First-principles data

Formula	Space group	Case	Functional	Volume [A^3/atom]
rhombohedral BaIrRh2In4	R-3m, No. 166	+3% isotropic strain within the (11-20) plane	r2SCAN	24